TaNbVMo (F-43m) by r2SCAN meta-GGA -> atomic volume 16.5 Å3/atom